r2SCAN+rVV10 with independent particles and HSE06's gap, where absorption reaches 1 per μm predicts that rock-salt LiF (gap: HSE06, wavelength: 589, thickness: 500) has an E(α = 1 μm⁻¹) of 11.79 eV.

r2SCAN with independent particles and HSE06's gap, where absorption reaches 1 per μm gives cubic LuRbCs$_{2}$H$_{6}$ (Fm-3m) (gap: HSE06, wavelength: 589, thickness: 500) an E(α = 1 μm⁻¹) of 3.96 eV.